Compound  Symmetry  Method  Result
Ca2Pd7P4  Pmn2_1  DFT (r2SCAN)  Ca 3d partial density of states at the Fermi level per eV per Ca atom 0.30; Pd 4d partial density of states at the Fermi level per eV per Pd atom 0.37; P 3p partial density of states at the Fermi level per eV per P atom 0.55
Rh2WO6  P42/mnm  DFT (r2SCAN)  Rh 4d partial density of states at the Fermi level per eV per Rh atom 0.066; W 5d partial density of states at the Fermi level per eV per W atom 0.016; O 2p partial density of states at the Fermi level per eV per O atom 0.016